Simulation summary

According to GGA-PBE, TiNiCuAl (P4mm) (-1.2% biaxial strain in the (001) plane) has a lattice constant a of 2.844 Å, a lattice constant c of 6.587 Å, a density of 6.144 g/cm³, a mean distance to the nearest neighbour of 2.539 Å, a shortest distance from Al to its first shell of neighbours of 2.484 Å and a longest distance from Al to its first shell of neighbours of 2.565 Å. At the GGA-PBEsol level, GeSi5 (C2/m) (+2.4% biaxial strain in the (100) plane) shows a lattice constant a of 14.18 Å, a lattice constant b of 3.947 Å, a lattice constant c of 9.439 Å, a density of 2.799 g/cm³, a mean distance to the nearest neighbour of 2.375 Å and a shortest distance from Ge to its first shell of neighbours of 2.415 Å. At the LDA level, monoclinic GaSiGe2 (P2) shows a lattice constant a of 2.747 Å, a lattice constant b of 7.116 Å, a lattice constant c of 3.751 Å, a density of 5.899 g/cm³ and a mean distance to the nearest neighbour of 2.563 Å. At the LDA level, cubic Ce3Ga (Pm-3m) (0.5 GPa) shows a lattice constant a of 4.463 Å, a density of 9.153 g/cm³, a mean distance to the nearest neighbour of 3.156 Å, a shortest distance from Ga to its first shell of neighbours of 3.156 Å, a longest distance from Ga to its first shell of neighbours of 3.156 Å and a change in volume of -0.694 %. According to GGA-PBE, tetragonal B2NAs (P-4m2) (uniaxially strained by -1.5% along [001]) has a lattice constant a of 3.008 Å, a lattice constant c of 4.241 Å, a density of 4.784 g/cm³, a mean distance to the nearest neighbour of 1.784 Å, a shortest distance from N to its first shell of neighbours of 1.718 Å and a longest distance from N to its first shell of neighbours of 1.718 Å. According to PBE+D3(BJ), monoclinic Pt3S2Se4 (C2/m) has a lattice constant a of 11.55 Å, a lattice constant b of 3.703 Å, a lattice constant c of 8.084 Å, a density of 9.292 g/cm³, a mean distance to the nearest neighbour of 2.452 Å and a β of the conventional cell of 93.97 °. According to GGA-PBE, trigonal Zn4S3Se (P3m1) (under biaxial strain of +2% in the (0001) plane) has a lattice constant a of 3.978 Å, a lattice constant c of 25.23 Å, a density of 4.194 g/cm³, a mean distance to the nearest neighbour of 2.380 Å, a shortest distance from S to its first shell of neighbours of 2.357 Å and a longest distance from S to its first shell of neighbours of 2.410 Å. According to GGA-PBEsol, In2SbBi (R3m) (-1.6% biaxial strain in the (0001) plane) has a lattice constant a of 4.607 Å, a lattice constant c of 23.19 Å, a density of 6.549 g/cm³, a mean distance to the nearest neighbour of 2.833 Å, a shortest distance from Bi to its first shell of neighbours of 2.863 Å and a longest distance from Bi to its first shell of neighbours of 2.901 Å. At the GGA-PBEsol level, orthorhombic NaLiFe2F6 (Amm2) (uniaxially strained by -1% along [001]) shows a lattice constant a of 7.456 Å, a lattice constant b of 2.832 Å, a lattice constant c of 10.08 Å, a density of 3.991 g/cm³, a mean distance to the nearest neighbour of 2.068 Å and a shortest distance from Fe to its first shell of neighbours of 2.047 Å. According to GGA-PBE, monoclinic YScN2 (C2/m) has a lattice constant a of 11.06 Å, a lattice constant b of 3.339 Å, a lattice constant c of 5.799 Å, a density of 5.098 g/cm³, a mean distance to the nearest neighbour of 2.304 Å and a β of the conventional cell of 100.1 °. Experimentally, unstrained AlN (P63mc) has a = 3.11, c = 4.982 Å (fully relaxed). Experimentally, unstrained AlN (wurtzite, P63mc) has a density of 3.25 g/cm³ (300 K). According to GGA-PBEsol, AlN (uniaxially strained by +0.5% along [0001]) has a lattice constant a of 3.110 Å, a lattice constant c of 5.009 Å, a density of 3.244 g/cm³, a mean distance to the nearest neighbour of 1.892 Å, a shortest distance from Al to its first shell of neighbours of 1.892 Å and a longest distance from Al to its first shell of neighbours of 1.907 Å. According to PBE+D3(BJ), hexagonal V2WMoS8 (P-6m2) (uniaxially strained by +2% along [1-100]) has a lattice constant a of 3.190 Å, a lattice constant c of 23.61 Å, a density of 5.157 g/cm³, a mean distance to the nearest neighbour of 2.372 Å, a shortest distance from S to its first shell of neighbours of 2.343 Å and a longest distance from S to its first shell of neighbours of 2.420 Å. According to GGA-PBEsol, TaNbAsP (Imm2) (-1.2% biaxial strain in the (010) plane) has a lattice constant a of 3.306 Å, a lattice constant b of 3.444 Å, a lattice constant c of 11.30 Å, a density of 9.800 g/cm³, a mean distance to the nearest neighbour of 2.526 Å and a shortest distance from P to its first shell of neighbours of 2.494 Å. According to GGA-PBEsol, In3AlGa2N6 (P31m) (-1.5% uniaxial strain along [0001]) has a lattice constant a of 5.805 Å, a lattice constant c of 5.399 Å, a density of 6.270 g/cm³, a mean distance to the nearest neighbour of 1.962 Å, a shortest distance from Ga to its first shell of neighbours of 1.914 Å and a longest distance from Ga to its first shell of neighbours of 2.033 Å. According to GGA-PBE, monoclinic Ge3Si3N8 (Pm) (under biaxial strain of +0.75% in the (100) plane) has a lattice constant a of 7.846 Å, a lattice constant b of 3.037 Å, a lattice constant c of 7.957 Å, a density of 4.191 g/cm³, a mean distance to the nearest neighbour of 1.776 Å and a shortest distance from Ge to its first shell of neighbours of 1.829 Å. According to GGA-PBEsol, monoclinic ScBiO3 (Cc) has a lattice constant a of 9.833 Å, a lattice constant b of 5.783 Å, a lattice constant c of 10.02 Å, a density of 7.423 g/cm³, a mean distance to the nearest neighbour of 2.106 Å and a β of the conventional cell of 108.5 °.